Simulation summary

At the DLPNO-CCSD(T)/CBS//B3LYP-D4 plus ωB97M-V/SMD solvation with no outer waters level, the cathodic reaction of [As(C6H4O2)(OH)4]⁻ with 2 H⁺ and 2 e⁻ to give [AsO(C6H4O2)]⁻ and 3 H2O in aqueous media (ligand, in any protonation state: catecholate) (remark: the same calculation in ωB97M-V/SMD missed its lab check; the method's mean absolute error on like measurements is 0.29 V) shows a standard reduction potential vs. SHE of 0.72 V. At the DD-r2SCAN level, Mo on Al's site in wurtzite AlN [P63mc] (net spin 2 μB at charge +1 and 1 μB at charge 0) (remark: the spin is unsure; a lower electronic state was found; such barriers missed their lab check, and real ones can be far lower) shows a Marcus activation energy for electron capture by the defect in charge state +1 of 0.78 eV.